Calculated properties

| Crystal | Space group | Functional | Long-wavelength index of refraction | Optical permittivity ε_opt | RI at 589 nm | Δn(λ → ∞) | Birefringence (λ = 589 nm) | Photon energy at which the direct absorption coefficient reaches 1 μm⁻¹ [eV] |
|---|---|---|---|---|---|---|---|---|
| LiCu2PSe4 | I-42m | r²SCAN shifted to the HSE06 gap | 2.80 | 7.84 | 3.42 | 0.146 | 0.365 | 1.95 |